At the DFT-HSE06 level, F on C's site in 3C-SiC (F-43m) (in its lowest form at each charge) (remark: it may have changed its form; a charge isn't stable at this strain; not checked against measurements) shows a change in formation energy at -2% biaxial strain in the (001) plane in the most favourable orientation (charge +2, Fermi level at the valence band top) of 224 meV and a change in formation energy at -1% strain under uniaxial stress along [110] in the most favourable orientation (charge +2, Fermi level at the valence band top) of 154 meV. According to DFT-HSE06, a vacancy–vacancy defect pair (Va_B–Va_As) in c-BAs (in its lowest form at each charge) (remark: a charge isn't stable at this strain; not checked against measurements) has a change in formation energy at -2% biaxial strain in the (001) plane in the most favourable orientation (charge +1, Fermi level at the valence band top) of 35 meV and a change in formation energy at -1% strain under uniaxial stress along [110] in the most favourable orientation (charge +1, Fermi level at the valence band top) of 48 meV.